DFT results

the reaction Ru(C2H5)Cp(CO)2(g) + 2 H2(g) → Ru(s) + 7/2 C2H4(g) + 2 CO(g) / r2SCAN+rVV10//rev-vdW-DF2 (remark: this method missed its lab check, putting depositions too far uphill) / E$_{elec}$(products) − E$_{elec}$(reactants) 2.76 eV / reaction free energy at 200 °C with each gas at 1 bar 0.68 eV / reaction free energy at 300 °C with each gas at 1 bar 0.24 eV / reaction free energy at 400 °C with each gas at 1 bar -0.19 eV
the reaction 3 Mo(CO)6(g) + 2 SiH2I2(g) → Mo3Si(s) + SiI4(g) + 18 CO(g) + 2 H2(g) / r2SCAN+rVV10//rev-vdW-DF2 (remark: this method missed its lab check, putting depositions too far uphill) / E$_{elec}$(products) − E$_{elec}$(reactants) 14.29 eV / reaction free energy at 200 °C with each gas at 1 bar 2.68 eV / reaction free energy at 300 °C with each gas at 1 bar 0.48 eV / reaction free energy at 400 °C with each gas at 1 bar -1.69 eV
reaction [RuCl2(CO)3]2(g) + 5/2 Si2H6(g) → Ru2Si3(s) + 2 SiCl2(g) + 6 CO(g) + 15/2 H2(g) / rev-vdW-DF2 (remark: this method missed its lab check, putting depositions too far uphill) / E$_{elec}$(products) − E$_{elec}$(reactants) 2.05 eV / reaction free energy at 200 °C with each gas at 1 bar -6.09 eV / reaction free energy at 300 °C with each gas at 1 bar -7.62 eV / reaction free energy at 400 °C with each gas at 1 bar -9.15 eV
reaction Rh(Me-amd)(CO)2(g) + N2H4(g) → Rh(s) + 4 HCN(g) + 2 CO(g) + 9/2 H2(g), Me-amd: N,N'-dimethylacetamidinate / optB88-vdW//rev-vdW-DF2 (remark: this method missed its lab check, putting depositions too far uphill) / E$_{elec}$(products) − E$_{elec}$(reactants) 6.92 eV / reaction free energy at 200 °C with each gas at 1 bar 0.00 eV / reaction free energy at 300 °C with each gas at 1 bar -1.16 eV / reaction free energy at 400 °C with each gas at 1 bar -2.33 eV
reaction IrF$_{6}$(g) + 5/2 SiH$_{3}$Cl(g) → IrSi(s) + 3/2 SiF$_{4}$(g) + 5/2 H$_{2}$(g) + 5/2 HCl(g) / RPBE//rev-vdW-DF2 (remark: this method missed its lab check, putting depositions too far uphill) / E$_{elec}$(products) − E$_{elec}$(reactants) -12.54 eV / reaction free energy at 200 °C with each gas at 1 bar -14.17 eV / reaction free energy at 300 °C with each gas at 1 bar -14.49 eV / reaction free energy at 400 °C with each gas at 1 bar -14.81 eV
reaction 2/3 Al(CH3)3(g) + MoI4(g) → Mo(s) + 2/3 AlI3(g) + 2 CH3I(g) / RPBE//rev-vdW-DF2 (remark: this method missed its lab check, putting depositions too far uphill) / E$_{elec}$(products) − E$_{elec}$(reactants) -0.59 eV / reaction free energy at 200 °C with each gas at 1 bar -0.98 eV / reaction free energy at 300 °C with each gas at 1 bar -1.06 eV / reaction free energy at 400 °C with each gas at 1 bar -1.14 eV
reaction 7 Al(CH3CH(CH2)CH3)3(g) + Ti(CH3)2Cp2(g) → Al3Ti(s) + 2 Al(CH3CH(CH2)CH3)2(CH3)(g) + 2 AlCp(g) + 17 CH3C(CH2)CH3(g) + 17/2 H2(g) / rev-vdW-DF2 (remark: this method missed its lab check, putting depositions too far uphill) / E$_{elec}$(products) − E$_{elec}$(reactants) 13.51 eV / reaction free energy at 200 °C with each gas at 1 bar -4.51 eV / reaction free energy at 300 °C with each gas at 1 bar -7.71 eV / reaction free energy at 400 °C with each gas at 1 bar -10.93 eV
gas-to-solid reaction forming one MoSi$_{2}$(s) from MoF$_{6}$(g) and 7/4 Si$_{2}$H$_{6}$(g), with 3/2 SiF$_{4}$(g) and 21/4 H$_{2}$(g) as by-products / optB88-vdW//rev-vdW-DF2 (remark: this method missed its lab check, putting depositions too far uphill) / E$_{elec}$(products) − E$_{elec}$(reactants) -7.77 eV / reaction free energy at 200 °C with each gas at 1 bar -9.75 eV / reaction free energy at 300 °C with each gas at 1 bar -10.12 eV / reaction free energy at 400 °C with each gas at 1 bar -10.50 eV
reaction Sc(acac)3(g) + 6 AlH3(N(CH3)3)(g) → Al3Sc(s) + 3 AlH2(acac)(g) + 6 N(CH3)3(g) + 6 H2(g), acac: acetylacetonate / optB88-vdW//rev-vdW-DF2 (remark: this method missed its lab check, putting depositions too far uphill) / E$_{elec}$(products) − E$_{elec}$(reactants) 1.65 eV / reaction free energy at 200 °C with each gas at 1 bar -3.62 eV / reaction free energy at 300 °C with each gas at 1 bar -4.62 eV / reaction free energy at 400 °C with each gas at 1 bar -5.64 eV
reaction 14 Mo(s) + Mo(CO)6(g) → 6 Mo2C(s) + 3 MoO2(s) / r2SCAN+rVV10//rev-vdW-DF2 (remark: this method missed its lab check, putting depositions too far uphill) / E$_{elec}$(products) − E$_{elec}$(reactants) -13.41 eV / reaction free energy at 200 °C with each gas at 1 bar -11.72 eV / reaction free energy at 300 °C with each gas at 1 bar -11.31 eV / reaction free energy at 400 °C with each gas at 1 bar -10.93 eV
the reaction Ru(acac)2(CO)2(g) + 6 Al(CH3CH(CH2)CH3)3(g) → RuAl6(s) + 2 CH3CCC(CH3)O(g) + 7 CH3CH(CH3)CH3(g) + 11 CH3C(CH2)CH3(g) + 2 CO(g) + H2(g) + 2 H2O(g), acac: acetylacetonate / RPBE//rev-vdW-DF2 (remark: this method missed its lab check, putting depositions too far uphill) / E$_{elec}$(products) − E$_{elec}$(reactants) 1.63 eV / reaction free energy at 200 °C with each gas at 1 bar -12.97 eV / reaction free energy at 300 °C with each gas at 1 bar -15.77 eV / reaction free energy at 400 °C with each gas at 1 bar -18.55 eV
reaction Ni(tmeda)Cl2(g) + 3/2 Si2H6(g) → NiSi2(s) + tmeda(g) + SiCl2(g) + 9/2 H2(g), tmeda: tetramethylethylenediamine / RPBE//rev-vdW-DF2 (remark: this method missed its lab check, putting depositions too far uphill) / E$_{elec}$(products) − E$_{elec}$(reactants) -0.90 eV / reaction free energy at 200 °C with each gas at 1 bar -3.54 eV / reaction free energy at 300 °C with each gas at 1 bar -4.03 eV / reaction free energy at 400 °C with each gas at 1 bar -4.52 eV
reaction TiCpCl3(g) + 9/2 [AlH(CH3)2]2(g) → TiAl(s) + AlCp(g) + 6 Al(CH3)3(g) + AlCl3(g) + 9/2 H2(g) / r2SCAN+rVV10//rev-vdW-DF2 (remark: this method missed its lab check, putting depositions too far uphill) / E$_{elec}$(products) − E$_{elec}$(reactants) 5.45 eV / reaction free energy at 200 °C with each gas at 1 bar 0.28 eV / reaction free energy at 300 °C with each gas at 1 bar -0.70 eV / reaction free energy at 400 °C with each gas at 1 bar -1.67 eV
the reaction Ni(CH2CHCH2)2(g) + 3 Al(CH3)3(g) → NiAl3(s) + 15/2 C2H2(g) + 11 H2(g) / r2SCAN+rVV10//rev-vdW-DF2 (remark: this method missed its lab check, putting depositions too far uphill) / E$_{elec}$(products) − E$_{elec}$(reactants) 20.59 eV / reaction free energy at 200 °C with each gas at 1 bar 9.99 eV / reaction free energy at 300 °C with each gas at 1 bar 8.25 eV / reaction free energy at 400 °C with each gas at 1 bar 6.49 eV
reaction 8/3 Ti(CH3)Cl3(g) + 10/3 Al(CH3)3(g) → TiAl2(s) + 5/3 TiCl4(g) + 4/3 Al(CH3)2Cl(g) + 10 CH3(g) / r2SCAN+rVV10//rev-vdW-DF2 (remark: this method missed its lab check, putting depositions too far uphill) / E$_{elec}$(products) − E$_{elec}$(reactants) 15.05 eV / reaction free energy at 200 °C with each gas at 1 bar 9.98 eV / reaction free energy at 300 °C with each gas at 1 bar 9.08 eV / reaction free energy at 400 °C with each gas at 1 bar 8.20 eV
reaction 1/3 [CuI]3(g) → Cu(s) + 1/2 I2(g) / optB88-vdW//rev-vdW-DF2 (remark: this method missed its lab check, putting depositions too far uphill) / E$_{elec}$(products) − E$_{elec}$(reactants) 0.14 eV / reaction free energy at 200 °C with each gas at 1 bar 0.12 eV / reaction free energy at 300 °C with each gas at 1 bar 0.12 eV / reaction free energy at 400 °C with each gas at 1 bar 0.12 eV
reaction Ir(EtCp)(cod)(g) + 9/2 CH3CH(CH3)OH(g) → Ir(s) + 9/2 CH3C(CH3)O(g) + 15/2 C2H4(g), cod: 1,5-cyclooctadiene / rev-vdW-DF2 (remark: this method missed its lab check, putting depositions too far uphill) / E$_{elec}$(products) − E$_{elec}$(reactants) 5.57 eV / reaction free energy at 200 °C with each gas at 1 bar -1.02 eV / reaction free energy at 300 °C with each gas at 1 bar -2.23 eV / reaction free energy at 400 °C with each gas at 1 bar -3.43 eV
reaction TaCp(CO)4(g) + 2/3 Si3H8(g) → TaSi2(s) + 5/2 C2H4(g) + 4 CO(g) + 1/6 H2(g) / r2SCAN+rVV10//rev-vdW-DF2 (remark: this method missed its lab check, putting depositions too far uphill) / E$_{elec}$(products) − E$_{elec}$(reactants) 2.07 eV / reaction free energy at 200 °C with each gas at 1 bar -1.26 eV / reaction free energy at 300 °C with each gas at 1 bar -1.95 eV / reaction free energy at 400 °C with each gas at 1 bar -2.63 eV
the reaction CoH(PF3)4(g) + 1/2 AlCl3(g) → Co(s) + 1/2 AlCl(g) + 4 PF3(g) + HCl(g) / RPBE//rev-vdW-DF2 (remark: this method missed its lab check, putting depositions too far uphill) / E$_{elec}$(products) − E$_{elec}$(reactants) 3.05 eV / reaction free energy at 200 °C with each gas at 1 bar -0.26 eV / reaction free energy at 300 °C with each gas at 1 bar -0.89 eV / reaction free energy at 400 °C with each gas at 1 bar -1.51 eV
reaction 21 AlH3(N(CH3)3)(g) + 2 RhF6(g) → Rh2Al9(s) + 12 AlF(g) + 21 N(CH3)3(g) + 63/2 H2(g) / RPBE//rev-vdW-DF2 (remark: this method missed its lab check, putting depositions too far uphill) / E$_{elec}$(products) − E$_{elec}$(reactants) -23.74 eV / reaction free energy at 200 °C with each gas at 1 bar -50.95 eV / reaction free energy at 300 °C with each gas at 1 bar -56.22 eV / reaction free energy at 400 °C with each gas at 1 bar -61.52 eV
the reaction 2 PtF6(g) + 4 SiH3Cl(g) → Pt2Si(s) + 3 SiF4(g) + 4 H2(g) + 4 HCl(g) / rev-vdW-DF2 (remark: this method missed its lab check, putting depositions too far uphill) / E$_{elec}$(products) − E$_{elec}$(reactants) -31.82 eV / reaction free energy at 200 °C with each gas at 1 bar -34.36 eV / reaction free energy at 300 °C with each gas at 1 bar -34.86 eV / reaction free energy at 400 °C with each gas at 1 bar -35.37 eV
reaction 20/3 Al3Sc(s) + Sc(acac)3(g) → 5 Al4C3(s) + 2 Sc2O3(s) + 11/3 ScH2(s) + 41/6 H2(g), acac: acetylacetonate / optB88-vdW//rev-vdW-DF2 (remark: this method missed its lab check, putting depositions too far uphill) / E$_{elec}$(products) − E$_{elec}$(reactants) -23.13 eV / reaction free energy at 200 °C with each gas at 1 bar -27.12 eV / reaction free energy at 300 °C with each gas at 1 bar -27.42 eV / reaction free energy at 400 °C with each gas at 1 bar -27.74 eV
reaction 58 TiAl(s) + Ti(CH3CH(CH3)O)4(g) → 29 TiAl2(s) + 14 TiH2(s) + 12 TiC(s) + 4 TiO(s) / r2SCAN+rVV10//rev-vdW-DF2 (remark: this method missed its lab check, putting depositions too far uphill) / E$_{elec}$(products) − E$_{elec}$(reactants) -41.89 eV / reaction free energy at 200 °C with each gas at 1 bar -40.17 eV / reaction free energy at 300 °C with each gas at 1 bar -39.31 eV / reaction free energy at 400 °C with each gas at 1 bar -38.49 eV
reaction CoH(PF3)4(g) + 2 SiH4(g) → CoSi2(s) + 4 PF3(g) + 9/2 H2(g) / rev-vdW-DF2 (remark: this method missed its lab check, putting depositions too far uphill) / E$_{elec}$(products) − E$_{elec}$(reactants) 0.30 eV / reaction free energy at 200 °C with each gas at 1 bar -3.64 eV / reaction free energy at 300 °C with each gas at 1 bar -4.38 eV / reaction free energy at 400 °C with each gas at 1 bar -5.11 eV
reaction 29/4 NiSi2(s) + NiCp(NO)(g) → 1/4 Si3N4(s) + 33/4 NiSi(s) + 1/2 SiO2(s) + 5 SiC(s) + 5/2 H2(g) / RPBE//rev-vdW-DF2 (remark: this method missed its lab check, putting depositions too far uphill) / E$_{elec}$(products) − E$_{elec}$(reactants) -8.03 eV / reaction free energy at 200 °C with each gas at 1 bar -8.59 eV / reaction free energy at 300 °C with each gas at 1 bar -8.60 eV / reaction free energy at 400 °C with each gas at 1 bar -8.62 eV
RhH(PF$_{3}$)$_{4}$(g)/AlH(CH$_{3}$)$_{2}$(g) process that deposits one formula unit of solid RhAl and evolves 4 PF$_{3}$(g) and 2 CH$_{4}$(g) / RPBE//rev-vdW-DF2 (remark: this method missed its lab check, putting depositions too far uphill) / E$_{elec}$(products) − E$_{elec}$(reactants) -2.40 eV / reaction free energy at 200 °C with each gas at 1 bar -4.99 eV / reaction free energy at 300 °C with each gas at 1 bar -5.51 eV / reaction free energy at 400 °C with each gas at 1 bar -6.01 eV
reaction 4 Ir(acac)3(g) + 5 SiHCl3(g) + 23 H2(g) → Ir4Si5(s) + 12 CH3CHCH2(g) + 12 CH2CO(g) + 15 HCl(g) + 12 H2O(g), acac: acetylacetonate / optB88-vdW//rev-vdW-DF2 (remark: this method missed its lab check, putting depositions too far uphill) / E$_{elec}$(products) − E$_{elec}$(reactants) 18.53 eV / reaction free energy at 200 °C with each gas at 1 bar 0.93 eV / reaction free energy at 300 °C with each gas at 1 bar -2.90 eV / reaction free energy at 400 °C with each gas at 1 bar -6.62 eV
reaction Al3Ti(s) + Ti(CH3)Cl3(g) → TiAl2(s) + TiC(s) + 1/2 [AlCl3]2(g) + 3/2 H2(g) / r2SCAN+rVV10//rev-vdW-DF2 (remark: this method missed its lab check, putting depositions too far uphill) / E$_{elec}$(products) − E$_{elec}$(reactants) -1.25 eV / reaction free energy at 200 °C with each gas at 1 bar -1.80 eV / reaction free energy at 300 °C with each gas at 1 bar -1.87 eV / reaction free energy at 400 °C with each gas at 1 bar -1.94 eV